First-principles data

At the PBEsol level, ZrSnSi2O8 (I-4, tetragonal) ((1+1) SL) shows a median optical transition energy E_med of 9.258 eV.

According to sX-LDA, AgAuO2 (P2/m, monoclinic) ((1+1) SL) has a median optical transition energy E_med of 2.728 eV.

At the DD-r2SCANH level, SrZnPF (P4/nmm, tetragonal) shows a median optical transition energy E_med of 5.870 eV.

At the r2SCAN level, cubic perovskite CaTiO3 shows a median optical transition energy E_med of 6.418 eV.

At the r2SCAN level, Sc2AlGaN4 (Pm, monoclinic) ((3+3) SL) shows a median optical transition energy E_med of 6.721 eV.

At the HSE06+BSE level, Sr2MgZnP2F2 (P2_1/m, monoclinic) ((2+2) SL) shows a median optical transition energy E_med of 4.832 eV.

According to HSE03, Mg3ZnSe2S2 (Cmm2, orthorhombic) ((1+1) SL) has a median optical transition energy E_med of 7.329 eV.

At the HSE06 level, Rb2CuAuC4 (P4/mmm, tetragonal) ((3+3) SL) shows a median optical transition energy E_med of 6.353 eV.